Simulation summary

tetragonal CuTiHf (P4/nmm, #129) / PET-OMat-S (machine-learned potential) / E$_{form}$: -0.13 eV per atom
Cs4WO5 (I4) / HSE06 / E$_{form}$: -1.86 eV per atom
cubic BiPu$_{4}$As$_{3}$ (Pm$\bar{3}$m, #221) / PET-OMat-S (machine-learned potential) / E$_{form}$: -0.85 eV per atom
hexagonal Nb$_{3}$TiSi$_{2}$Sn$_{2}$ (P$\bar{6}$m2, #187) / PET-OMat-S (machine-learned potential) / E$_{form}$: -0.26 eV per atom
ZrNb2WC4 (R3m) / PBEsol / E$_{form}$: -0.55 eV per atom
monoclinic ordered Hf$_{0.5}$Ti$_{0.5}$SeTe (Cm, #8) / LDA (remark: doubtful: it includes the strain energy of another functional's geometry) / E$_{form}$: -1.00 eV per atom
Au9AgIn2 (I4/mmm), I4/mmm order with 56% unlike pairs / vdW-DF2 (remark: doubtful: it includes the strain energy of another functional's geometry) / E$_{form}$: 0.10 eV per atom
orthorhombic NbTi$_{3}$C$_{3}$ (Cmcm, #63) / r²SCAN / E$_{form}$: -0.89 eV per atom
cubic AgPdSc$_{2}$ (Fm$\bar{3}$m, #225) / RPA@PBEsol (remark: doubtful: it includes the strain energy of another functional's geometry) / E$_{form}$: -0.59 eV per atom
cubic GaMn$_{2}$Mo (Fm$\bar{3}$m, #225) / BEEF-vdW (remark: doubtful) / E$_{form}$: 0.01 eV per atom
NbVF6 (Fm-3m) / MS0 (remark: not the ground state) / E$_{form}$: -2.98 eV per atom
trigonal ordered Sn$_{0.75}$Si$_{0.75}$Ge$_{0.5}$C (P3m1, #156) / rVV10 / E$_{form}$: 0.47 eV per atom
AuS (P21/c) / r2SCAN+D3(BJ) / E$_{form}$: -0.12 eV per atom
tetragonal Ru$_{2}$ReSb (I4/mmm, #139) / PBEsol / E$_{form}$: 0.40 eV per atom
Zn2SnSiAs4 (I-4) / r²SCAN / E$_{form}$: -0.27 eV per atom
trigonal Sn$_{2}$Al$_{3}$Ca$_{3}$SbO$_{14}$ (P321, #150) / HSE06 / E$_{form}$: -2.48 eV per atom
tetragonal MgCa$_{2}$GeN (P4/mmm, #123) / PBEsol / E$_{form}$: -0.73 eV per atom
tetragonal Ga$_{2}$Fe (P4/mmm, #123) / PBEsol (remark: not the ground state; doubtful) / E$_{form}$: -0.23 eV per atom
trigonal Cd$_{3}$SeTe$_{2}$ (P$\bar{3}$m1, #164) / BLYP / E$_{form}$: -0.36 eV per atom
orthorhombic Ga$_{2}$Al$_{2}$N$_{2}$PAs (Amm2, #38), Amm2 order with 50% unlike pairs / LDA (remark: doubtful: it includes the strain energy of another functional's geometry) / E$_{form}$: -0.62 eV per atom
NbS (P-6m2) / RPA@r2SCAN / E$_{form}$: -1.12 eV per atom
trigonal WTaCN (P3m1, #156) / PBEsol / E$_{form}$: -0.44 eV per atom
MgZn3S4 (R3m) / PET-MAD-S 1.6 (machine-learned potential) / E$_{form}$: -1.18 eV per atom
Nb6WFe (Amm2) / PET-OMat-S (machine-learned potential) / E$_{form}$: 0.02 eV per atom
triclinic ScSeTe (P$\bar{1}$, #2) / r²SCAN / E$_{form}$: -1.30 eV per atom
rhombohedral LuClAt$_{2}$ (R3m, #160) / r2SCAN+rVV10 / E$_{form}$: -1.67 eV per atom
monoclinic Fe$_{2}$Pb$_{2}$NaN$_{3}$ (C2/c, #15) / PET-OMat-S (machine-learned potential) / E$_{form}$: 0.16 eV per atom
HfWV2Si4 (Pmm2) / LDA (remark: doubtful: it includes the strain energy of another functional's geometry) / E$_{form}$: -0.30 eV per atom
Nb3WSe6 (R3) / HSE06 (remark: doubtful: it includes the strain energy of another functional's geometry) / E$_{form}$: -0.60 eV per atom
trigonal CrHfCN (P3m1, #156) / MACE-MPA-0 (machine-learned potential) (remark: not the ground state) / E$_{form}$: -0.38 eV per atom
hexagonal ZrNb$_{4}$C$_{3}$ (P6$_{3}$/mmc, #194) / MACE-MPA-0 (machine-learned potential) / E$_{form}$: -0.49 eV per atom
trigonal Hg$_{2}$Pd$_{4}$Mg$_{3}$ (P$\bar{3}$m1, #164) / PBEsol / E$_{form}$: -0.49 eV per atom